{"formula": "h-boron nitride", "sg": "P63/mmc, hexagonal", "case": "nitrogen vacancy, at the measured lattice, charge 0, spin 1/2, about Cs symmetry, nucleus: N with 3 B at 1.44 to 1.48 Å, 2.81 Å from the atom with the most spin, mean of 2 alike", "xc": "hybrid DFT (HSE06)", "nitrogen-14 hyperfine interaction tensor eigenvalue closest to zero [MHz]": -1.43, "principal component of A(¹⁴N) with the second-largest magnitude [MHz]": -2.06, "largest-magnitude principal component of the nitrogen-14 hyperfine interaction [MHz]": -2.37, "core-polarization correction to the ¹⁴N Fermi-contact hyperfine coupling [MHz]": 0.06}